Simulation summary

Q: What does LAK on r²SCAN geometries give for an O atom (bonded to 2 In and 2 Zn; 3.48 Å from the defect) at an O vacancy holding one H (charge +1; as H on metal; the missing O was bonded to 1 In, 2 Ga and 1 Zn; nearest metals Ga at 2.0 Å, Ga at 2.0 Å, Zn at 2.1 Å, In at 2.4 Å and Zn at 3.7 Å) in a-InGaZnO<sub>4</sub> at a low density of 5.24 g/cm³ (remark: such values missed their lab check; a learned potential made the glass; the structure isn't a minimum in HSE06)?
A: The ¹⁷O quadrupolar coupling constant C_Q is -3.44 MHz.

Task: estimate the r²SCAN+rVV10 result for the reaction Si-Si + H2O → Si-OH + H-Si of one molecule with one Si-Si bond in a-SiO_x with x = 1.75 (simulation cell: Si<sub>40</sub>O<sub>70</sub>) (at one 2.35 Å bond picked for a low product and as typical, with the attacked Si bonded to 3 O and 1 Si, and the leaving Si to 3 O and 1 Si at angles of 102°, 103° and 132° to the bond) (remark: this method missed its lab check on reaction energies; the glass is a bond-switching model).
Answer: reaction energy ΔE referenced to the isolated molecule and the bare glass, negative if favorable -0.73 eV